Calculated properties

According to r2SCAN+U, Fr3Ni2O4 (P21/m, #11) has a formation energy of -1.2 eV per atom.
At the r2SCAN meta-GGA level, Mg3TiIr4 (P4/mmm) shows a states at Fermi level with spin-orbit coupling of 0.35 per eV per atom and a cohesive energy with spin-orbit coupling of 5.01 eV/atom.
At the r2SCAN meta-GGA level, RhPtP (Pcca, #54) shows a plasma frequency of 4.65 eV, a rms Fermi velocity of 5.54 ×10⁵ m/s, a resistivity times mean free path of 14.4 ×10⁻¹⁶ Ω m², a lowest plasma frequency of 4.26 eV, a highest plasma frequency of 5.33 eV and a resistivity times mean free path along best axis of 9.58 ×10⁻¹⁶ Ω m².
According to r2SCAN meta-GGA, Zr2Ir2Au (P4/mbm, #127) has a plasma frequency of 4.29 eV, a rms Fermi velocity of 5.06 ×10⁵ m/s, a resistivity times mean free path of 14.6 ×10⁻¹⁶ Ω m², a lowest plasma frequency of 3.71 eV, a highest plasma frequency of 4.56 eV and a resistivity times mean free path along best axis of 12.8 ×10⁻¹⁶ Ω m².
At the r2SCAN+rVV10 level, La6SiP2Se3 (C2/m, #12) shows a colour CIELAB (L*) of 56, a colour CIELAB (a*) of -3, a colour CIELAB (b*) of -9 and a colour CIELAB (C*) of 9.
At the r2SCAN meta-GGA level, Ni2MnAl (I4/mmm, #139) shows a nearest neighbours (Ni–Al) of 2.50 Å and a nearest neighbours (Ni–Mn) of 2.50 Å.
At the r2SCAN meta-GGA level, La2TaIr4Ge3 (P-4m2, #115) shows a plasma frequency of 2.20 eV, a rms Fermi velocity of 2.31 ×10⁵ m/s, a resistivity times mean free path of 29.3 ×10⁻¹⁶ Ω m², a lowest plasma frequency of 1.10 eV, a highest plasma frequency of 2.58 eV and a resistivity times mean free path along best axis of 22.5 ×10⁻¹⁶ Ω m².
At the r2SCAN meta-GGA level, CaFe2AsP (I4mm, #107) shows a largest spin moment within a sphere of 2.55 μB and a best other order less best altermagnet of -201 meV per magnetic atom.
According to r2SCAN+rVV10, ordered Na0.5Li0.5BNH5 (P-1, #2) has a distance to the next valence band of 0.01 eV.
At the r2SCAN meta-GGA level, Ni6AsTe2 (I4mm) shows an elastic constant (C11) of 171 GPa, an elastic constant (C12) of 45.0 GPa, an elastic constant (C13) of 117 GPa, an elastic constant (C33) of 164 GPa, an elastic constant (C44) of 63.6 GPa and an elastic constant (C66) of 21.8 GPa.
At the r2SCAN meta-GGA level, Rb2BiMoO4(PO4) (Ibca, #73) shows a gap slope with pressure of -30.2 meV/GPa, a calculated gap slope with log volume of 1.50 eV and a hydrostatic bulk modulus of 49.5 GPa.
At the r2SCAN meta-GGA level, YSe (P63/mmc, #194) shows a states at the Fermi level per eV per atom of its element (Y 4d) of 0.51 and a states at the Fermi level per eV per atom of its element (Se 4p) of 0.034.
According to r2SCAN meta-GGA, UMnGa5 (P4/mmm) has a states at the Fermi level per eV per atom of its element (U 6d) of 0.30, a states at the Fermi level per eV per atom of its element (U 5f) of 0.71, a states at the Fermi level per eV per atom of its element (Mn 3d) of 0.52, a states at the Fermi level per eV per atom of its element (Ga 4s) of 0.028 and a states at the Fermi level per eV per atom of its element (Ga 4p) of 0.21.
According to r2SCAN+rVV10, PrBr3 (P63/m, #176) has a mean Bader basin volume (Pr) of 19.4 Å³ and a mean Bader basin volume (Br) of 32.7 Å³.
According to r2SCAN meta-GGA, Nb3N (Pnma, #62) has a mean Bader basin volume (Nb) of 16.9 Å³ and a mean Bader basin volume (N) of 9.8 Å³.
At the r2SCAN meta-GGA level, Ca2Pd2Au15 (R-3m, #166) shows an interband ε2 (0.5 eV) of 43, an interband ε2 (0.75 eV) of 27, an interband ε2 (1 eV) of 20, an interband ε2 (1.25 eV) of 18, an interband ε2 (1.5 eV) of 19 and an interband ε2 (2 eV) of 13.
According to r2SCAN meta-GGA, Mg5IrPt4 (P4/mmm) has a calculated band gap of 0.0 eV.
At the r2SCAN meta-GGA level, YInAl2 (P4/mmm, #123) shows a reflectance (450 nm) of 67 %, a reflectance (550 nm) of 69 %, a reflectance (633 nm) of 64 % and a reflectance (650 nm) of 63 %.
At the r2SCAN+rVV10 level, CsTcBr6 (C2/m) shows a quadrupole coupling size (Tc) of 8.38 MHz and a highest NQR line (Tc) of 1.34 MHz.
At the r2SCAN meta-GGA level, Nb2Ru (P-3m1) shows a permittivity at 633 nm (ε1) of -6.3 and a permittivity at 633 nm (ε2) of 45.
According to r2SCAN+rVV10, layered double perovskite Cs4CdSb2Cl12 has a mean Bader charge (Cs) of 0.89 e, a mean Bader charge (Cd) of 1.21 e, a mean Bader charge (Sb) of 1.69 e and a mean Bader charge (Cl) of -0.68 e.
At the r2SCAN meta-GGA level, RbInMo2O8 (Pnma) shows a formation energy of -2.1 eV per atom.
At the r2SCAN+rVV10 level, RbKTlCl3 (P21/m, #11) shows an electron mass (along b) of 0.49 m_e and an electron mass (along a) of 6.2 m_e.
At the r2SCAN meta-GGA level, ZrTi2Ru3 (P4/mmm, #123) shows a colour CIELAB (L*) of 80, a colour CIELAB (a*) of 2, a colour CIELAB (b*) of -3 and a colour CIELAB (C*) of 4.
At the r2SCAN+U level, Sr6MnO8 (Fm-3m) shows a distance to the next valence band of its spin of 0.00 eV.
At the r2SCAN meta-GGA level, La5Rh3Al2 (I213, #199) shows a plasma frequency of 1.72 eV, a rms Fermi velocity of 1.71 ×10⁵ m/s, a resistivity times mean free path of 31.1 ×10⁻¹⁶ Ω m² and a spin polarisation of current of 10 %.
At the r2SCAN meta-GGA level, La2TiPd9 (P4/mmm) shows a field gradient Vzz (La) of -0.82 ×10²¹ V/m², a field gradient's asymmetry (La) of 0.00, a quadrupole coupling size (La) of 4.10 MHz, a highest NQR line (La) of 0.879 MHz, a field gradient Vzz (Ti) of -0.93 ×10²¹ V/m² and a field gradient's asymmetry (Ti) of 0.00.
At the r2SCAN meta-GGA level, OsSi2 (Cmce, #64) shows a volume of 14 Å³ per atom.
According to r2SCAN+rVV10, Rb4InBr5 (I4, #79) has a mean Bader charge (Rb) of 0.84 e, a mean Bader charge (In) of 0.68 e and a mean Bader charge (Br) of -0.81 e.
According to r2SCAN meta-GGA, IrPdPt6 (P4/mmm) has a reflectance (450 nm) of 72 %, a reflectance (550 nm) of 76 %, a reflectance (633 nm) of 78 % and a reflectance (650 nm) of 78 %.
According to r2SCAN+rVV10, GdNpCl6 (C2, #5) has a mean Bader basin volume (Gd) of 16.2 Å³, a mean Bader basin volume (Np) of 21.0 Å³ and a mean Bader basin volume (Cl) of 34.3 Å³.
At the r2SCAN meta-GGA level, Sc4PtAg2In (R-3m, #166) shows an electrons per atom (filled shells, Sc 3d) of 1.8, a band centre from the Fermi level (filled shells, Sc 3d) of -2.04 eV, an electrons per atom (filled shells, Pt 5d) of 9.0, a band centre from the Fermi level (filled shells, Pt 5d) of -3.81 eV, an electrons per atom (filled shells, Ag 4d) of 9.7 and a band centre from the Fermi level (filled shells, Ag 4d) of -5.42 eV.